{"compound": "cubic W", "space_group": "#229", "system": "C interstitial at the 1/2⟨111⟩ edge dislocation, Burgers vector b = 1/2⟨111⟩, ξ = ⟨112⟩, glide on (110), linear defect density of 1 per 7.7 Å", "method": "DFT (PBEsol)", "distance from C to its nearest atom (in the bulk) [Å]": 1.94, "Löwdin charge of C (in the bulk) [e]": -0.69}
{"compound": "dissociative electron capture by gaseous RhOCl to give RhO⁻ and atomic chlorine", "method": "r2SCAN-D4//ωB97X-D3(BJ)", "remark": "not checked against measurements", "thermochemical threshold energy at 0 K [eV]": 1.95}
{"compound": "H2O2-induced Ge–Ge bond oxidation in a Ge(GeH3)3-GeH3 cluster modeling elemental Ge under aqueous conditions", "system": "one-step oxidation pathway at c_etchant = 1 M, model with 3 additional explicit H₂O", "method": "ωB97M-V/SMD//B3LYP-D4", "remark": "this method missed its lab check", "electronic energy of the reactant complex relative to the separated reactants [kJ/mol]": -26.5, "electronic energy of the product complex relative to the separated reactants [kJ/mol]": -372.6}
{"compound": "clean Si(001)-2×1 with a single Ga atom at the nearest non-bonded equivalent surface site", "system": "reaction SiH2Cl2(g) → SiHCl2* + H* (dissociative adsorption) at the two atoms of one dimer (bare Si and bare Si), surface cell area 2.36 nm²", "method": "r2SCAN+rVV10", "zero-point correction to the activation barrier (from the adsorbed state) [eV]": -0.02, "zero-point correction to the transition-state energy (relative to the separated reactants) [eV]": -0.01, "zero-point correction to the adsorption energy before reaction [eV]": 0.01, "zero-point correction to the reaction energy (from the separated reactants to the product) [eV]": 0.02}